Computed values

Q: What does RPA, on RPBE's structures give for a (001) slab of LaRhIn5 (P4/mmm) (sites: 1)?
A: The N adsorption energy (RPA) is 0.15 eV.

Q: What does RPA, on RPBE's structures give for a (10-10) slab of WC-type molybdenum monocarbide (sites: 1)?
A: The N adsorption energy (RPA) is -1.37 eV, the O adsorption energy (RPA) is -1.07 eV and the RPA adsorption energy of N relative to that of O is -0.30 eV.